Simulation summary

Calculations on tetrakis(dimethylamido)hafnium adsorbed on a full inhibitor layer of ethanethiol (bound by EtSH → C2H5S* + ½ H2; 6.3 per nm²) on pristine Ru(0001) (1.57 nm² cell) with r2SCAN+rVV10 (remark: not checked against measurements) yield an adsorption energy for molecular (undissociated) adsorption, negative if favorable of -0.69 eV. Calculations on SnMo6Se8 (space group R-3) (r2SCAN structure) with PBEsol yield a ρ₀λ product along a (constant mean free path approximation) of 65.2 ×10⁻¹⁶ Ω m², a ρ₀λ product along c (constant mean free path approximation) of 43.7 ×10⁻¹⁶ Ω m² and a resistivity-mean free path product ρλ in the constant-λ approximation (from the orientationally averaged conductivity) of 56.0 ×10⁻¹⁶ Ω m². Calculations on MoCl5 adsorbed on a full inhibitor layer of butanal (bound by butanal → C4H7O* + ½ H2; 5.9 per nm²), less one molecule per cell, on pristine Mo(110) (1.54 nm² cell) with rev-vdW-DF2//r2SCAN+rVV10 (remark: not checked against measurements; the adsorbed precursor is ionized, so this holds only at about one per cell) yield an adsorption energy for molecular (undissociated) adsorption, negative if favorable of -1.40 eV. With PBEsol on HSE06 geometries, we obtain for an O interstitial in hexagonal La2O3 (charge -1, spin 1/2, about C2h symmetry, nucleus: La with 8 O at 2.39 to 2.83 Å, 2.69 Å from the atom with the most spin, mean of 2 alike) (remark: this charge is never the stable one; the isotropic part lacks core polarization) an A_iso(¹³⁹La) of -17.3 MHz and a b(¹³⁹La) (A∥ = a_iso + 2b) of 2.61 MHz. Calculations on an anatase TiO2 supercell of 8 formula units with 1 La and 1 V substituting for Ti (lowest arrangement found, stress-free) with PBEsol (remark: the same calculation in r2SCAN+rVV10 missed its lab check; the rutile cell is partly reconstructed; these methods wrongly put other TiO2 phases below rutile) yield a ΔE vs. rutile of -68.8 meV per formula unit. With HISS, we obtain for near-interfacial O_i defect in an a-Al2O3/a-InGaZn4O7 stack (2.5 Å into the amorphous InGaZn4O7 from interface 2, bonded to 3 In at charge 0, bonded to 3 In at charge -2, Fermi level at the VBM of amorphous InGaZn4O7, against O2 molecules) (remark: one site in one model; the defect moves or rebonds away from this site; not checked against measurements) a formation energy (q = 0) of 0.63 eV. Calculations on cleavage along the (311) plane of CaF2 (space group Fm-3m) (fluorite-type structure, a corrugated cut whose sides interlock by 0.82 Å, with F outermost on both sides) with r2SCAN+rVV10 on r2SCAN geometries (remark: not checked against measurements; this cut was chosen for its relaxed work, and a flat one may break fewer bonds) yield an unrelaxed work of separation (both surfaces combined) of 2.42 J m-2 and an ideal cleavage strength (rigid separation, estimated at the opening where the r2SCAN stress peaks) of 15.8 GPa. With HSE06 ΔSCF, we obtain for a Si atom (bonded to 1 P at 2.29 Å and 3 Si at 2.34 to 2.40 Å; bonded to the added P; 1.8 Å into the Si from the interface) at a Si dangling bond (backed by three Si) with P in place of the Si (charge 0; 0.5 Å into the Si from the interface) in a stack of (001)Si/HfO2 structure (remark: atoms' shifts narrowly missed their lab check; one small model of the interface; the frozen core made Si's shifts 12% too large in test molecules) a ΔBE(Si 2p) vs. the interior mean of defect-free Si of 0.44 eV. With optB88-vdW//r2SCAN+rVV10, we obtain for the reaction O-[C6H11]* + MoO2Cl2 → O-MoOCl2(O[C6H11])* at a full inhibitor layer of 3-hexyne (bound by hexyne + H* → C6H11*; 2.5 per nm²) on non-crystalline HfO2 with 6.7 surface OH groups per square nanometer (1.19 nm² cell) (remark: not checked against measurements; from a constrained structure, not a true saddle; one patch of a glass that a learned potential made) a saddle-point energy relative to the isolated reactants of 0.92 eV and an Ea from the adsorbed state of 1.43 eV. With TASK, we obtain for an O vacancy near the interface of amorphous ZrO2 on amorphous Al2O3 (3.1 Å into the amorphous Al2O3 from interface 2, at a site bonded to 3 Al) (remark: one site in one model; shallow levels aren't counted; the defect moves or rebonds away from this site; a lower structure may be missing) a stable charge state at the VBM of amorphous ZrO2 of 2 e and an equilibrium defect charge in the n-type limit, EF = EC of amorphous ZrO2 of 0.00 e. Calculations on substitutional Cl at a site 5.2 Å below the Rh(110) surface with RPBE on rescaled rev-vdW-DF2 geometries (remark: the same calculation in rev-vdW-DF2 missed its lab check on pure metals) yield a substitution energy of Cl for Rh (Cl referenced to gas-phase HCl minus ½ H2, Rh to solid Rh) of 3.83 eV. With r2SCAN+rVV10, we obtain for charge-compensated Nd-doped tetragonal HfO2 (P42/nmc) with Nd on 12.5% of cation sites and vacancies on 3.12% of O sites (stress-free, one quasi-random Hf28Nd4O62 cell) (remark: the tetragonal cell is distorted, and is tetragonal only on average) a unit-cell volume per cation site of 33.84 Å³.